Crystal	Space group	Case	Theory	Remark	Result
AlN	-	Ga–Si defect pair (Ga_Al–Si_Al), charge +1, atom: N with 1 Si at 1.77 Å, 2 Al at 1.93 to 1.94 Å and 1 Ga at 2.00 Å, 1.8 Å from the defect	r2SCAN ΔSCF	such values missed their lab check	ΔBE(N 1s) vs. defect-free bulk 1.22 eV; initial-state contribution to the N 1s core-level shift relative to the perfect crystal 1.38 eV; final-state term of the N 1s CLS (referenced to the defect-free bulk) -0.16 eV
reaction HI* → H* + I* on Al-terminated γ-TiAl(110) precovered with 7.3 I per nm²	-	1.37 nm² cell	harmonic transition-state theory on r2SCAN+rVV10//rev-vdW-DF2	the same calculation in rev-vdW-DF2 missed its lab check on clean surfaces' barriers; the surface itself rearranges; the layer rearranges into a lower form than its reference; the layer has a lower arrangement that the search missed; counts from the reactant's rearranged layer; the search may have missed a lower arrangement of the layer; may include a further rebuilding of the surface; the slab's lower magnetic state isn't used	log10 of the forward rate constant in s⁻¹ at 200 °C 7.7; log10 of the forward rate constant in s⁻¹ at 300 °C 8.5; log10 of the forward rate constant in s⁻¹ at 400 °C 9.1
S vacancy with added NH near the interface of amorphous HfO2 on single-layer WS2	-	1.5 Å into the monolayer WS2 from interface 1	HSE06+D3(BJ)	one site in one model; the passivant doesn't stay bonded at the defect; includes a wider rearrangement of the stack; not checked against measurements	binding energy with respect to a gas-phase NH radical, positive when bound, with charge q = 0 before and after 7.05 eV; binding energy (positive if bound) relative to a free NH radical (Fermi level at the VBM of monolayer WS2) 7.38 eV; binding energy (positive if bound) relative to a free NH radical (Fermi level at mid-gap of monolayer WS2) 7.05 eV; binding energy (positive if bound) relative to a free NH radical (Fermi level at the CBM of monolayer WS2) 6.51 eV
a-In–Ga–Zn–O with cation ratio In:Ga:Zn = 2:1:3	-	O atom (neighbours Ga at 1.90 Å (which has 4 O), Zn at 1.91 Å (4 O), In at 2.08 Å (5 O); 3.68 Å from the defect) at interstitial H (charge -1; as H on metal; nearest metals Zn at 1.7 Å, Ga at 1.8 Å, In at 2.6 Å, Ga at 3.0 Å and Zn at 3.0 Å)	LAK on r2SCAN geometries	such values missed their lab check; a learned potential made the glass; usually not the lowest form at this charge	¹⁷O quadrupolar coupling constant C_Q 3.98 MHz; electric-field-gradient (EFG) asymmetry η 0.10
surface-hydroxylated m-ZrO2(-111) (4.5 OH_br/nm²)	-	C atom (bonded to 2 H and 2 C; one of 2 alike) of intact adsorbed butanal, coverage 0.75 per nm²	r2SCAN+rVV10	a bond of the surface opens	C–H bond length 1.09 Å; minimum bond distance r_min(C–C) 1.52 Å; longest C–C bond length 1.53 Å; Δz above the uppermost heavy atom of the adsorbate-free surface 2.6 Å
4H-SiC	No. 186	Mg–O defect pair (Mg_Si–O_C), 4H polytype, charge -1, spin 1/2, on the hexagonal site of C and the quasi-cubic site of Si, about Cs symmetry, nucleus: Si with 4 C at 1.89 to 1.90 Å, 2.7 Å from the atom with the most spin	PBEsol on HSE06 geometries	-	integrated spin magnetization in the atom's Voronoi volume 0.055 electrons
amorphous indium gallium zinc oxide (In:Ga:Zn = 2:3:1 in atomic ratio) with interstitial oxygen	-	at a site where it rests at charge 0 as a peroxide ion, with O bonded to Ga at 2.09 Å, In at 2.26 Å, In at 2.42 Å, and O bonded to In at 2.18 Å, In at 2.28 Å, Fermi level at the conduction band minimum, against ½O2	HSE06 (relaxed in HSE06)	a learned potential made the glass; not checked against measurements, and a related check on crystals missed; one site in one model; includes a lasting rearrangement of the glass; a lower form of another sort isn't counted	formation energy in charge state -1 0.15 eV
tetragonal TiSrO3	-	W substitutional on Ti, charge +1, spin 1/2, about C1 symmetry, nucleus: O with 1 Ti at 1.96 Å, 1 W at 1.97 Å and 2 Sr at 2.72 to 2.81 Å, 1.97 Å from the atom with the most spin	HSE06	some of the distortion may be the host's own	principal component of A(¹⁷O) with the smallest absolute value 1.16 MHz; ¹⁷O A-tensor eigenvalue of intermediate magnitude 5.99 MHz; principal component of A(¹⁷O) with the largest absolute value 6.65 MHz; core-polarization contribution to the ¹⁷O isotropic hyperfine coupling constant -0.40 MHz